Computed values

| formula | functional | thermochemical threshold E_th(0 K) [eV] |
|---|---|---|
| gas-phase dissociative ionization e⁻ + pyrrole → C4H4N (SMILES C1=C[N]C=C1) + H⁺ + 2 e⁻ | CCSD(T)//ωB97X-D3(BJ) | 17.62 |